Calculated properties

HSE06-D3(BJ)//r²SCAN+rVV10 predicts that the etch step (*Ge)(*Si)GeF2 + H(g) → (*Si)GeHF2 + *Ge• (H• breaking the Ge-Ge back bond; once the site has reacted with 1 F2) on Si0.5Ge0.5(100)-(2×1), with one F on each dimer atom (at a site with one Ge that starts bonded to F at 1.72, F at 1.78, Si at 2.40 and Ge at 2.43 Å, whose 2.43 Å bond breaks, 1.22 nm² cell) (remark: its k-points omit Γ, so the gap may be too wide; one random arrangement of the alloy) has a theoretical gap between the highest occupied and lowest unoccupied levels of the thin slab before reaction, including surface states of 1.91 eV, a vacuum-aligned HOMO level of the starting slab of -7.39 eV, an energy of the lowest unoccupied state of the initial slab, referenced to vacuum of -5.48 eV and a theoretical electronic gap of the thin slab model with surface-bound products, counting surface states of 0.94 eV.
r²SCAN predicts that a Zn atom (bonded to 4 O; 3.50 Å from the defect) (the higher in coupling of 2 such) at an O vacancy with one H 3.8 Å away (charge -1; as H on metal; the missing O was bonded to 3 Ga; the metals nearest to the vacant site are Ga at 1.4 Å, In at 2.1 Å, Zn at 2.4 Å, Ga at 3.3 Å and Ga at 3.4 Å) in amorphous In-Ga-Zn-O (In:Ga:Zn = 1:3:2) (remark: such values missed their lab check; a learned potential made the glass; metals trap two of the electrons, and in HSE06 such forms are almost never as stable as charge +1; the sign means little, as η is near 1) has a ⁶⁷Zn quadrupolar coupling constant C_Q of 29.8 MHz and an electric field gradient asymmetry parameter of 0.91.
ωB97M(2) with measured sublimation enthalpies predicts that the reaction Mo((CH3)3CN)2Cl2(g) + 2 Al(CH3)3(g) → Mo(s) + 2 Al(CH3)2Cl(g) + 2 CH3C(CH2)CH3(g) + 1/2 HCN(g) + 3/4 H2(g) + 3/4 N2(g) + 3/2 CH4(g) (remark: the same calculation in ωB97M-V missed its lab check) has a heat of reaction at 298 K (ΔH) of -0.73 eV.
r²SCAN molecular dynamics predicts that one impact of a neutral 50 eV Ar atom on F-bearing amorphous Al<sub>2</sub>O<sub>3</sub>, rearranged (normal incidence, aimed 0.1 Å from the highest Al atom, on a line passing 0.84 Å from an F 1.3 Å above the top and 0.10 Å from an Al at the top, slab at 0 K) (remark: one trajectory, not a mean; a learned potential made the glass) has a maximum depth d<sub>max</sub> of Ar below the topmost host atom (negative above it) of -0.92 Å, a minimum over time of the distance from the projectile to the nearest Al atom of 1.54 Å, a minimum over time of the distance from the projectile to the nearest F atom of 1.47 Å, a minimum over time of the distance from the projectile to the nearest O atom of 1.88 Å, a highest recoil energy among the slab's aluminum atoms of 11.52 eV and a highest recoil energy among the slab's oxygen atoms of 4.23 eV.
PBEsol on r²SCAN geometries gives Ti migration by the vacancy mechanism in Au [Fm-3m] (on Au's site, paired with a vacancy of Au) (remark: not checked against measurements; sensitive to the numerical settings) a maximum saddle-point energy of the dopant-moving jumps, with the lowest dopant–vacancy pair as zero of 1.28 eV.
r²SCAN+rVV10 gives Ti(OiPr)4 adsorbed on chlorinated monoclinic HfO2(-111), with 2.3 terminal Cl and 6.9 bridging Cl per nm² (molecular adsorption, coverage 0.57 nm⁻²) (remark: not checked against measurements) a ΔE<sub>ads</sub> (negative means binding) of -0.98 eV.
PBEsol on r²SCAN geometries gives an extra Mo atom in amorphous Y2O3 (charge +4, Fermi level at mid-gap, mean over cells' lowest sites) (remark: not checked against measurements; a learned potential made the glass; the glass settled further in some cells; this method may prefer other sites) a solution energy relative to bulk Mo of 0.90 eV and a solution energy referenced to the isolated Mo atom of -6.22 eV.
r²SCAN+rVV10 gives a wurtzite AlN(0001) capacitor with Ru(0001) electrodes under short-circuit boundary conditions (8 cation planes thick, hcp Ru strained to fit the film, abrupt single-domain model, with 1/3 N removed for each outermost cation at its top interface, polarized away from the top interface, at the interface that the polarization points away from) (remark: not checked against measurements) an areal density of N(film)–Ru(electrode) contacts of 24.0 per nm², a minimum N(film)–Ru(electrode) interatomic distance d<sub>min</sub> of 2.37 Å, a ⟨d⟩ of N(film)–Ru(electrode) contacts of 2.43 Å, an areal density of Al(film)–Ru(electrode) contacts of 24.0 per nm², a minimum Al(film)–Ru(electrode) interatomic distance d<sub>min</sub> of 2.56 Å and a ⟨d⟩ of Al(film)–Ru(electrode) contacts of 2.58 Å.
DD-PBE0 on HSE06 geometries gives the Sc-Ti pair (ScZr–TiZr) in monoclinic ZrO<sub>2</sub> (charge 0, spin 1/2, about C1 symmetry, nucleus: Ti with 7 O at 1.81 to 2.44 Å, part of the defect, 4.21 Å from the atom with the most spin) (remark: transition-metal guests' couplings missed their lab check; a lower, rearranged state exists) an A<sub>iso</sub>(⁴⁷Ti) of 0.00 MHz and a dipolar hyperfine constant T for ⁴⁷Ti (A∥ = a<sub>iso</sub> + 2T) of -0.04 MHz.
ωB97M-V/SMD//B3LYP-D4 predicts that the first transition state in the aqueous cleavage of the Si-N bond of Si(NH2)(OH)2-N(SiH3)2 (a cluster model of silicon nitride) by two HF (3 further explicit waters, etchant at 1 mol/L, its parts already together, associative path; at this point: Si-F forms) has a Si(central)–N(leaving) Wiberg index of 0.75, an intrinsic atomic orbital (IAO) charge on the Si center of 1.85 e, an IAO charge on the leaving N of -1.34 e and a Wiberg bond index of the forming Si–F bond of 0.15.
r²SCAN + T-matrix and Boltzmann transport gives a W substitutional on C (WC) in 4H-SiC [P6<sub>3</sub>mc, No. 186] (4H, hexagonal C site, q=+3, 1 unpaired e⁻, W in a vacancy–interstitial-like position, 1·10²⁰ defects per cm³, free-carrier scattering neglected, orientation average) (remark: this method missed its lab check on dopants that give free carriers; leaves out scattering by the defect's spin or reorientation) a κ<sub>L</sub> (300 K, defect mass perturbation only) of 134 W/m-K.
optB88-vdW//rev-vdW-DF2 gives the reaction (CH3)2NNH2* → N(CH3)2* + NH2* on Ir(111) precovered with 2.5 Me-amd per nm² (1.61 nm² cell, Me-amd: N,N'-dimethylacetamidinate) (remark: the same calculation in rev-vdW-DF2 missed its lab check on clean surfaces' barriers) an E<sub>a</sub> from the adsorbed reactant of 0.23 eV.
PBE0-D3(BJ) on r²SCAN+rVV10 geometries predicts that the reaction Si-Si + HCl → Si-Cl + H-Si of one molecule with one Si-Si bond in amorphous Si:H at 10 at.% H concentration (cell composition H<sub>12</sub>Si<sub>108</sub>) (one typical bond, r = 2.41 Å, CN = 4 for the attacked Si and 4 for the leaving Si, all neighbors Si, leaving-atom angles to the bond 90°/107°/118°) (remark: barely checked against measurements; a learned potential made the glass; other bonds change too; probably about 0.2 eV too low, to judge by coupled cluster on molecules; the highest of 2 saddles) has a ΔE‡ relative to the molecule's lowest minimum beside the bond of 0.31 eV.
r²SCAN gives a Zn atom (bonded to 5 O; 3.61 Å from the defect) at an O vacancy holding one H (charge +1; as H on metal; the missing O was bonded to 1 Ga and 2 Zn; nearest metals Ga at 1.7 Å, Zn at 1.9 Å, Zn at 3.3 Å, Zn at 3.3 Å and Ga at 3.3 Å) in amorphous GaZnO_x (Ga/Zn = 1/2) (remark: such values missed their lab check; a learned potential made the glass) a ⁶⁷Zn quadrupolar coupling constant C_Q of 10.5 MHz and an electric field gradient asymmetry parameter of 0.33.
r²SCAN predicts that bulk ZnTe (F-43m) in which 3.12% of the tellurium sites are occupied by arsenic (impurity density 5.6×10²⁰ cm⁻³) (periodic dopant array, charge state q = 0, cell fixed to the undoped r2SCAN+rVV10 lattice, no SOC) (remark: the same calculation in HSE06 missed its lab check) has an absorption-edge blueshift of the pristine host in the rigid-band approximation (RBA) at equivalent hole doping of 0.290 eV, a plasma effective mass of holes (undoped host, rigid bands, same carrier density) of 0.522 m₀ and an unscreened ħω_p (undoped host, rigid bands, same hole concentration) of 1.21 eV.
HSE06 gives interstitial H in amorphous In-W oxide (In:W = 5:1) (165-atom sample no. 1, Fermi level at the conduction band minimum, against ½H2) (remark: a learned potential made the glass; the activation energy is too high, to judge by measurements on In-Ga-Zn oxides) an E<sub>form</sub>,min + E<sub>mig</sub> (long-range), charge +1 of 0.39 eV.
DD-PBE0 on HSE06 geometries predicts that the Al-Al pair (AlSi–AlSi) in tetragonal ZrSiO<sub>4</sub> [I4<sub>1</sub>/amd, No. 141] (charge -1, spin 1/2, about Cs symmetry, nucleus: Al with 4 O at 1.70 to 1.81 Å, part of the defect, 1.81 Å from the atom with the most spin) (remark: this charge is never the stable one; the isotropic part lacks core polarization) has an isotropic component of the aluminum-27 hyperfine interaction of -21.5 MHz and a ²⁷Al anisotropic hyperfine constant b (A∥ = a + 2b) of 1.42 MHz.
r²SCAN molecular dynamics predicts that one impact of a neutral 50 eV Ar atom on F-bearing amorphous SiO<sub>2</sub>, rearranged (incident along the surface normal, impact point 0.1 Å from the centre of the widest gap among the topmost atoms, path 1.84 Å from F at 0.5 Å below the top and 1.56 Å from O at 1.2 Å below the top, substrate at 0 K, depths relative to the highest host atom, positive downward) (remark: one trajectory, not a mean; a learned potential made the glass) has an instantaneous depth of the bombarding particle 61.8 fs into the trajectory of 4.57 Å, an instantaneous depth of the bombarding particle 180.7 fs into the trajectory of 6.55 Å and an instantaneous depth of the bombarding particle 335.5 fs into the trajectory of 5.95 Å.
r²SCAN predicts that an O atom (bonded to 1 In, 1 Ga and 2 Zn; to 1 In, 1 Ga and 1 Zn without the defect; 3.66 Å from the defect) at an O vacancy holding one H (charge +1; as H on metal; the missing O was bonded to 2 In and 2 Zn; nearest metals Zn at 2.0 Å, In at 2.1 Å, In at 2.1 Å, Ga at 3.7 Å and Ga at 3.7 Å) in amorphous In-Ga-Zn oxide (In:Ga:Zn = 5:1:6) (remark: such values missed their lab check; a learned potential made the glass; includes a lasting rearrangement of the glass) has a ¹⁷O quadrupolar coupling constant C_Q of 2.65 MHz and an electric field gradient asymmetry parameter of 0.82.
r²SCAN+rVV10 gives ethanethiol (EtSH) on the bare (100) facet of TaC (molecular adsorption, coverage 0.78 nm⁻²) a length of the shortest adsorbate-to-surface S-Ta bond of 2.68 Å and a maximum adsorption-induced S–C bond length change of 0.012 Å.
HSE06//r²SCAN+rVV10 predicts that a single Sn adatom on bare GaN(10-10) (remark: the same calculation in r2SCAN+rVV10 missed its lab check on barriers; the program warned about an electronic state; assumes that the spin changes freely along the path) has a surface migration energy by the hopping mechanism, second easiest direction of 1.576 eV.
harmonic transition-state theory on rev-vdW-DF2 gives the surface reaction HCOOH(ads) + O(ads) → HCOO(ads) + OH(ads) on Ru(10-15) bearing 8.9 preadsorbed O per nm² (in-plane cell area 1.35 nm²) (remark: this method missed its lab check on clean surfaces' barriers; the layer rearranges into a higher form than its reference, and a lower one may exist; the search may have missed a lower arrangement of the layer) a log10 of the reverse rate constant in s⁻¹ at 300 °C, per site at unit coverages of 6.4.
RPBE//rev-vdW-DF2 predicts that the reaction 3 Pt(s) + Zn(C2H5)2(g) → Pt3Zn(s) + 3/2 C(s) + 5/2 CH4(g) (remark: this method missed its lab check, putting depositions too far uphill) has an E<sub>elec</sub>(products) − E<sub>elec</sub>(reactants) of -3.12 eV, a thermodynamic driving force as ΔG of reaction at 200 °C, each gas at 1 bar of -3.89 eV, a thermodynamic driving force as ΔG of reaction at 300 °C, each gas at 1 bar of -4.02 eV and a thermodynamic driving force as ΔG of reaction at 400 °C, each gas at 1 bar of -4.16 eV.
r²SCAN+rVV10 predicts that an N atom (in C6H17HfN2O; bonded to 2 C and Hf) of the adsorbed product of the step O-Hf(NEtMe)3* + H2O → O-Hf(NEtMe)2(OH)* + HNEtMe (earlier: Hf(NEtMe)4 binds at O-H and loses NEtMe as HNEtMe) on amorphous InGaZnO<sub>4</sub> with 6.9 OH groups/nm² (θ = 0.86 nm⁻²) (remark: one small patch, and a learned potential made the glass; the surface is metastable, as it has a lower form; the product may have lower forms) has a d<sub>min</sub>(N–C) of 1.45 Å, a maximum N–C bond length of 1.46 Å, a d(N–Hf) of 2.04 Å and a z coordinate relative to the highest non-hydrogen atom of the slab without adsorbate of 2.2 Å.
r²SCAN on HSE06 geometries gives the Ca-Li pair (CaAl–LiAl) in w-AlN (charge -2, spin 1/2, about Cs symmetry, nucleus: Al with 4 N at 1.88 to 1.91 Å, 3.21 Å from the atom with the most spin) (remark: the isotropic part lacks core polarization) an isotropic component of the aluminum-27 hyperfine interaction of 1.07 MHz and a ²⁷Al anisotropic hyperfine constant b (A∥ = a + 2b) of 0.63 MHz.
r²SCAN + T-matrix and Boltzmann transport gives Ir on Ge's site in diamond-cubic Ge [Fd-3m] (neutral, 1 unpaired electron, 1e20 defects/cm³) (remark: this method missed its lab check; leaves out scattering by the defect's spin or reorientation) an average inverse relaxation time for phonon-defect scattering at 0.5 THz (force-constant change ΔK only) of 0.12 ns⁻¹, an average inverse relaxation time for phonon-defect scattering at 1 THz (force-constant change ΔK only) of 3.0 ns⁻¹, an average inverse relaxation time for phonon-defect scattering at 1.5 THz (force-constant change ΔK only) of 54 ns⁻¹, an average inverse relaxation time for phonon-defect scattering at 2 THz (force-constant change ΔK only) of 61 ns⁻¹, an average inverse relaxation time for phonon-defect scattering at 3 THz (force-constant change ΔK only) of 53 ns⁻¹ and an average inverse relaxation time for phonon-defect scattering at 4 THz (force-constant change ΔK only) of 11 ns⁻¹.
ωB97M-V/SMD//B3LYP-D4 predicts that the second transition state for aqueous HF<sub>2</sub>⁻ cleaving the Si-Si bond of the Si model cluster SiF<sub>3</sub>-Si(OH)<sub>3</sub> (3 further explicit waters, etchant at 1 mol/L, associative path; at this point: Si-F forms and H transfer) has a Si(central)–Si(leaving) Wiberg index of 0.80, an intrinsic atomic orbital (IAO) charge on the Si center of 1.60 e, an IAO charge on the leaving Si of 1.41 e and a Wiberg bond index of the forming Si–F bond of 0.14.
HSE06 gives the F-Fe pair (FO–FeGa) in beta-Ga<sub>2</sub>O<sub>3</sub> (charge +1, spin 5/2, on the O site with 3 Ga at a mean 1.91 Å and the Ga site with 6 O at a mean 2.00 Å, about C1 symmetry, nucleus: O with 3 Ga at 1.87 to 2.12 Å and 1 Fe at 1.98 Å, 1.98 Å from the atom with the most spin) an isotropic hyperfine parameter a for ¹⁷O of -12.6 MHz, an anisotropic ¹⁷O hyperfine coupling constant b (A∥ = a + 2b) of -3.53 MHz, an electric quadrupole interaction constant eQV_zz/h of O-17 of -2.35 MHz, an asymmetry parameter η of 0.18, an atomic spin population (Voronoi partitioning) of 0.129 electrons and a spin-up minus spin-down s occupation in the atom's PAW sphere of 0.008 electrons.
HSE06 (partly with r²SCAN force constants) + T-matrix and Boltzmann transport predicts that a Co substitutional on In (CoIn) in c-In<sub>2</sub>O<sub>3</sub> (In site (S<sub>6</sub>), charge +1, total moment 1 μB, without free-carrier scattering) (remark: the same calculation in r2SCAN missed its lab check on dopants that give free carriers; the defect's scattering is probably a little low; leaves out scattering by the defect's spin or reorientation; the change in the bonds probably reaches beyond the atoms calculated) has a phonon thermal conductivity at room temperature and a defect density of 1 × 10¹⁷ cm⁻³ of 12.8 W/m-K, a phononic thermal conductivity at room temperature with 1 × 10¹⁸ defects per cubic centimeter of 12.7 W/m-K, a phononic thermal conductivity at room temperature with 1 × 10¹⁹ defects per cubic centimetre of 12.7 W/m-K, a lattice contribution to the thermal conductivity at room temperature with 1 × 10²⁰ defects per cm³ of 12.0 W/m-K and a lattice thermal conductivity at room temperature for a defect concentration of 1 × 10²¹ cm⁻³ of 9.10 W/m-K.
r²SCAN+rVV10 gives the band of the rock of CH3 bonded to N (mixed with the N-C stretch of CH2 bonded to C and N; N-C stretch of CH3 bonded to N; the 2nd highest in wavenumber of 3 such; 6 modes per cell) at the reacting site after the step Hf(NEtMe)4 → Hf(NEtMe)3* + NEtMe* on adsorbate-free β-Si<sub>3</sub>N<sub>4</sub>(0001) surface (in-plane cell area of 1.5 nm²) (remark: such values missed their lab check in r2SCAN+rVV10; the product may have lower forms) a lowest harmonic normal-mode frequency within the band of 1132 cm⁻¹ and a ν̃_harm of the band's highest-wavenumber component of 1181 cm⁻¹.
r²SCAN gives cleavage through a sheet of interstitial Ni in the (111) plane of cubic Si [Fd-3m, No. 227] (1.95 Ni atoms/nm² (1 per 4 primitive surface cells), charge-neutral supercell, cleaved between atomic layers 2.36 Å apart, Ni on the relaxed cleavage surface) (remark: may depend on the slab's thickness) an electron work function (of the face with Ni) of 4.72 eV.
RPBE//rev-vdW-DF2 predicts that the reaction C2* → 2 C* on Ru/Si-terminated CsCl-type RuSi(110) precovered with 12.3 Si per nm² (0.97 nm² cell) (remark: the saddle has no imaginary mode on a rigid slab) has an activation energy of the reverse reaction from the separately adsorbed products of 1.35 eV.